[HSE06 on r2SCAN geometries] amorphous InGaZnO_x (In/Ga/Zn molar ratio 4/1/1), O atom (neighbours Ga at 1.96 Å (which has 4 O), Zn at 2.01 Å (4 O), In at 2.05 Å (4 O); 1.81 Å from the defect) at an O vacancy (charge +2; the missing O was bonded to 3 In and 1 Ga; nearest metals Ga at 1.6 Å, In at 2.1 Å, In at 2.5 Å, In at 2.8 Å and In at 3.3 Å) (remark: such values missed their lab check; a learned potential made the glass): electric quadrupole coupling constant C_Q of the O-17 nucleus = 4.51 MHz, quadrupolar asymmetry parameter ηQ = 0.61
[HSE06] near-interface V_O at the 4H-SiC(1-100)/SiO2 interface, 2.6 Å into the amorphous SiO2 from interface 2, at a site bonded to 2 Si (remark: one site in one model; this method missed its lab check; includes rebonding): ΔQ between the relaxed geometries of charge states +2 and 0 = 8.4 amu^½ Å
[rev-vdW-DF2] Cu(hfac)(vtms) adsorbed on Al-terminated θ-CuAl2(001) precovered with 21.9 Cu per nm², 1.83 nm² cell, hfac: hexafluoroacetylacetonate, vtms: vinyltrimethylsilane, SiC5H12 (remark: the surface itself rearranges; the layer rearranges into a lower form than its reference; it may split as it lands; the layer is metastable): longest O-C bond length in the adsorbate = 1.28 Å, length of the Cu–O bond in the adsorbed state = 2.10 Å, longest C-F bond length in the adsorbate = 1.37 Å
[rev-vdW-DF2] bilayer of α-In2Se3-type In2S3 (fourfold side up) on α-In2Se3-type In2S3 (fourfold side down) midway between AbBcA BcAaB and AbBcA CaBbC stacking, sites lettered from the bottom, anions in capitals (remark: not checked against measurements; sensitive to the choice of valence shells): energy relative to AbBcA BcAaB stacking = 26.25 meV per unit cell, interlayer distance between facing atomic planes = 3.041 Å
[ωB97M-V//ωB97X-D3(BJ)] gas-phase dissociation AlH2(NHtBu)⁺ → AlH2 + NHtBu⁺ (rearranged) (remark: not checked against measurements): D(0 K) = 1.01 eV
[scalar-relativistic r2SCAN] Na–Te pair (neutral atoms, isolated), lowest electronic state found, positive if the Te end is positive: dipole moment with the atoms 2.2 Å apart = -6.61 D, dipole moment with the atoms 2.4 Å apart = -7.21 D
[LAK on r2SCAN geometries] amorphous InGaZnO_x (In/Ga/Zn molar ratio 3/2/1), In atom (neighbours O at 2.14, 2.16, 2.17 and 2.27 Å; H at 1.79 Å; nearest metal Ga at 2.98 Å; 1.79 Å from the defect) at an O vacancy holding two H (charge +2; as one H on metal and a hydroxyl; the missing O was bonded to 2 In and 1 Zn; nearest metals In at 1.9 Å, Zn at 2.3 Å, In at 2.6 Å, Ga at 2.9 Å and Ga at 3.3 Å) (remark: such values missed their lab check, which had only other elements; a learned potential made the glass): quadrupole coupling constant C_Q of ¹¹⁵In = -220 MHz, quadrupolar asymmetry parameter ηQ = 0.78
[scalar-relativistic MP2] He–Cs pair (neutral atoms, isolated), lowest electronic state found, classical scattering by the repulsive part of the potential, by centre-of-mass energy (remark: not checked against measurements): diffusion cross-section Q⁽¹⁾ at E = 100 eV = 2.07 Å², diffusion cross-section Q⁽¹⁾ at E = 300 eV = 1.01 Å², diffusion cross-section Q⁽¹⁾ at E = 1000 eV = 0.393 Å², diffusion cross-section Q⁽¹⁾ at E = 3000 eV = 0.146 Å²